| crystal | space group | system | functional | result |
|---|---|---|---|---|
| cesium tetrafluoroantimonate(III) | C2 | (100) surface, 15.1-Å-thick slab | GGA-PBEsol | electron affinity (EA) 2.4 eV |
| (110)-oriented Y3Ru2Zn surface | P4/mmm | 9.6-Å-thick slab | r²SCAN | ⟨d_NN⟩ 2.852 Å; film thickness (nucleus to nucleus) 7.422 Å; min. internuclear distance 2.716 Å |
| Na2LiScCl6 | R3 | neutral Sc vacancy defect, 40-atom supercell | r²SCAN | net spin magnetic moment per cell 3 Bohr magnetons; largest atomic spin magnetic moment 0.483 Bohr magnetons |
| (311)-oriented PtIn2 surface | Fm-3m | 3.8-Å-thick slab | N12 | N(E) within ~0.2 eV of E_F 0.725 states/eV per atom |